Computed values

| formula | system | method | total net spin on hafnium atoms [electrons] | total net spin on oxygen atoms [electrons] | total net spin on tungsten atoms [electrons] |
|---|---|---|---|---|---|
| baddeleyite-type HfO$_{2}$ | W replacing Hf (W$_{\mathrm{Hf}}$), charge 0, spin 1, about C1 symmetry | DFT-HSE06 | 0.06 | 0.42 | 1.52 |